r²SCAN+rVV10 run on MoO2Cl2 on Si(111) terminated by one H atom per surface Si atom, coverage 0.87 per nm², intact (remark: at best metastable, as a reacted form is lower in r2SCAN+rVV10) finished: shortest nonbonded distance from adsorbate Mo to surface H = 2.69 Å, largest change in Mo-O bond length on adsorption = 0.005 Å, largest change in Mo-Cl bond length on adsorption = 0.005 Å
r²SCAN+rVV10 run on MoO2Cl2/θ-TaN(0001) with a full monolayer of NH on the next-layer N positions, coverage 1.12 per nm², intact (remark: an idealized termination) finished: shortest nonbonded distance from adsorbate Mo to surface H = 2.92 Å, largest change in Mo-Cl bond length on adsorption = 0.049 Å, largest change in Mo-O bond length on adsorption = 0.032 Å
r²SCAN+rVV10 run on MoF6 on 4H-polytype SiC(0001) whose top Si atoms each carry one H, coverage 1.02 per nm², intact (remark: the gap nearly closes, so it's sensitive to the cell and method) finished: shortest nonbonded distance from adsorbate Mo to surface H = 3.64 Å, largest change in Mo-F bond length on adsorption = 0.003 Å
r²SCAN+rVV10 run on Mo(NMe2)4 adsorbed on β-Si3N4(0001) with 6.0 NH2 and 6.0 NH per nm², coverage 0.67 per nm², intact finished: shortest nonbonded distance from adsorbate Mo to surface H = 3.46 Å
r²SCAN+rVV10 run on Mo(C6H6)2 on amorphous SiO2 carrying OSiMe3 and OH at 2.1 and 2.1 per nm², respectively, coverage 0.69 per nm², intact (remark: one small patch, and a learned potential made the glass; the surface is metastable, as it has a lower form) finished: shortest nonbonded distance from adsorbate Mo to surface H = 2.81 Å, largest change in Mo-C bond length on adsorption = 0.039 Å
r²SCAN+rVV10 run on Mo(CO)6 adsorbed on Ge(100)-(2×1), with one H on each dimer atom, coverage 0.78 per nm², intact finished: shortest nonbonded distance from adsorbate Mo to surface H = 3.50 Å